DFT results

compound & space group & system & theory & remark & result \\
\hline
Ru$_3$Zn & Pmmm, #47 & - & PBEsol+DMFT & - & largest long-lived d-shell local moment in the paramagnetic state 0.179 μB; maximum instantaneous local moment of a d shell 1.566 μB; QP mass enhancement 1.253 \\
CdCuOS & P4/nmm, #129 & +1.5% biaxial strain in the (100) plane, other dimensions held & PBEsol+DMFT & - & largest long-lived d-shell local moment in the paramagnetic state 0.720 μB; maximum instantaneous local moment of a d shell 0.882 μB \\
Ti$_2$WAl$_3$ & R$\bar{3}$m, #166 & - & PBEsol+DMFT & - & largest long-lived d-shell local moment in the paramagnetic state 0.205 μB; maximum instantaneous local moment of a d shell 1.610 μB; QP mass enhancement 1.181 \\
TiNi$_2$P$_2$ & I4/mmm, #139 & - & PBEsol+DMFT & - & largest long-lived d-shell local moment in the paramagnetic state 0.159 μB; maximum instantaneous local moment of a d shell 1.650 μB; QP mass enhancement 1.201 \\
V$_2$Ga$_3$ & C2/m, #12 & - & PBEsol+DMFT & - & largest long-lived d-shell local moment in the paramagnetic state 0.207 μB; maximum instantaneous local moment of a d shell 1.900 μB; QP mass enhancement 1.274 \\
W$_2$V$_2$CN$_3$ & Pm, #6 & - & PBEsol+DMFT & - & largest long-lived d-shell local moment in the paramagnetic state 0.332 μB; maximum instantaneous local moment of a d shell 1.769 μB; QP mass enhancement 1.276 \\
CrGa2S4 & P-3m1 & - & PBEsol+DMFT & - & largest long-lived d-shell local moment in the paramagnetic state 3.865 μB; maximum instantaneous local moment of a d shell 3.992 μB \\
La$_3$Fe$_2$RuCo$_6$ & C2/m, #12 & - & PBEsol+DMFT & - & largest long-lived d-shell local moment in the paramagnetic state 2.013 μB; maximum instantaneous local moment of a d shell 2.466 μB \\
TaRu$_2$In & Fm$\bar{3}$m, #225 & - & PBEsol+DMFT & - & largest long-lived d-shell local moment in the paramagnetic state 0.000 μB; maximum instantaneous local moment of a d shell 1.461 μB; QP mass enhancement 1.153 \\
Ti$_2$InC MAX phase & - & -2.25% uniaxial strain along [0001] & PBEsol+DMFT & - & largest long-lived d-shell local moment in the paramagnetic state 0.065 μB; maximum instantaneous local moment of a d shell 1.558 μB; QP mass enhancement 1.110 \\
MgScCo$_4$ & F$\bar{4}$3m, #216 & - & PBEsol+DMFT & - & largest long-lived d-shell local moment in the paramagnetic state 0.491 μB; maximum instantaneous local moment of a d shell 1.498 μB; QP mass enhancement 1.880 \\
VSe$_2$ & Pbca, #61 & on the lattice of HfSe2 & PBEsol+DMFT & - & largest long-lived d-shell local moment in the paramagnetic state 1.248 μB; maximum instantaneous local moment of a d shell 2.134 μB; QP mass enhancement 2.547 \\
NbAl$_2$ & P6/mmm, #191 & - & PBEsol+DMFT & - & largest long-lived d-shell local moment in the paramagnetic state 0.182 μB; maximum instantaneous local moment of a d shell 1.766 μB; QP mass enhancement 1.133 \\
FePt2Ni & P4/mmm & -0.5% biaxial strain in the (001) plane & PBEsol+DMFT & - & largest long-lived d-shell local moment in the paramagnetic state 2.807 μB; maximum instantaneous local moment of a d shell 2.972 μB \\
Mg$_2$RuGa$_3$ & R$\bar{3}$m, #166 & - & PBEsol+DMFT & - & largest long-lived d-shell local moment in the paramagnetic state 0.098 μB; maximum instantaneous local moment of a d shell 1.382 μB; QP mass enhancement 1.081 \\
VAuGa & P-62m & on the lattice of VIrGa & PBEsol+DMFT & - & largest long-lived d-shell local moment in the paramagnetic state 1.612 μB; maximum instantaneous local moment of a d shell 2.438 μB; QP mass enhancement 2.692 \\
ZrTi$_2$PtO & I4/mcm, #140 & - & PBEsol+DMFT & - & largest long-lived d-shell local moment in the paramagnetic state 0.229 μB; maximum instantaneous local moment of a d shell 1.614 μB; QP mass enhancement 1.221 \\
B2 CoFe & Pm-3m & +2.4% biaxial strain in the (110) plane, other dimensions held & PBEsol+DMFT & - & largest long-lived d-shell local moment in the paramagnetic state 2.495 μB; maximum instantaneous local moment of a d shell 2.733 μB \\
YRh$_2$Sn & I4/mmm, #139 & +4.5% shear strain between [110] and [001] & PBEsol+DMFT & - & largest long-lived d-shell local moment in the paramagnetic state 0.048 μB; maximum instantaneous local moment of a d shell 1.171 μB; QP mass enhancement 1.083 \\
2H-barium nickelate & - & - & PBEsol+DMFT & - & largest long-lived d-shell local moment in the paramagnetic state 0.000 μB; maximum instantaneous local moment of a d shell 1.176 μB \\
AlB2-type MnB$_2$ & P6/mmm, #191 & - & PBEsol+DMFT & - & largest long-lived d-shell local moment in the paramagnetic state 1.807 μB; maximum instantaneous local moment of a d shell 2.493 μB \\
Hf$_2$Nb$_2$C$_3$N & Pmmm, #47 & - & PBEsol+DMFT & - & largest long-lived d-shell local moment in the paramagnetic state 0.057 μB; maximum instantaneous local moment of a d shell 1.643 μB; QP mass enhancement 1.045 \\
MoCoAl$_5$ & P4/mmm, #123 & - & PBEsol+DMFT & - & largest long-lived d-shell local moment in the paramagnetic state 0.464 μB; maximum instantaneous local moment of a d shell 1.784 μB; QP mass enhancement 1.306 \\
BaNiIn & P6$_3$/mmc, #194 & - & PBEsol+DMFT & - & largest long-lived d-shell local moment in the paramagnetic state 0.087 μB; maximum instantaneous local moment of a d shell 0.957 μB; QP mass enhancement 1.209 \\
V$_3$Al & P4/mmm, #123 & -2.4% biaxial strain in the (100) plane & PBEsol+DMFT & - & largest long-lived d-shell local moment in the paramagnetic state 0.231 μB; maximum instantaneous local moment of a d shell 1.921 μB; QP mass enhancement 1.282 \\
ordered Cd$_{0.5}$Hg$_{0.5}$MnTe$_2$ & #156 & - & PBEsol+DMFT & not the ground state & largest long-lived d-shell local moment in the paramagnetic state 4.831 μB; maximum instantaneous local moment of a d shell 4.849 μB \\
RuPt$_2$ & Immm, #71 & - & PBEsol+DMFT & - & largest long-lived d-shell local moment in the paramagnetic state 0.367 μB; maximum instantaneous local moment of a d shell 1.633 μB; QP mass enhancement 1.204 \\
MnPtF$_6$ & R$\bar{3}$, #148 & +2% uniaxial strain along [11-20] & PBEsol+DMFT & - & largest long-lived d-shell local moment in the paramagnetic state 4.879 μB; maximum instantaneous local moment of a d shell 4.892 μB \\
Co$_3$PtN & Pm$\bar{3}$m, #221 & +2% biaxial strain in the (001) plane & PBEsol+DMFT & - & largest long-lived d-shell local moment in the paramagnetic state 0.995 μB; maximum instantaneous local moment of a d shell 1.682 μB; QP mass enhancement 2.604 \\
3R-NbS$_2$ & R3m, #160 & +1% biaxial strain in the (0001) plane & PBEsol+DMFT & - & largest long-lived d-shell local moment in the paramagnetic state 0.273 μB; maximum instantaneous local moment of a d shell 1.691 μB; QP mass enhancement 1.202 \\
TaNb$_2$Ga & P4/mmm, #123 & - & PBEsol+DMFT & - & largest long-lived d-shell local moment in the paramagnetic state 0.076 μB; maximum instantaneous local moment of a d shell 1.741 μB; QP mass enhancement 1.075 \\
HfPd$_4$Au & F$\bar{4}$3m, #216 & - & PBEsol+DMFT & - & largest long-lived d-shell local moment in the paramagnetic state 0.029 μB; maximum instantaneous local moment of a d shell 0.719 μB; QP mass enhancement 1.061 \\